DFT results

With PW91, we obtain for a neutral B interstitial defect ($\mathrm{B_{i}}$) in Li$_{11}$Mg (P-6m2) (48-atom supercell) a DOS within ~0.4 eV of E$_F$ of 0.441 states/eV per atom.
Calculations on neutral antisite In on the Te sublattice ($\mathrm{In_{Te}}$) (site 2 of 2) in In$_4$Te$_3$ (R-3m) (28-atom supercell) with r²SCAN yield a DOS within ~0.4 eV of E$_F$ of 0.370 states/eV per atom.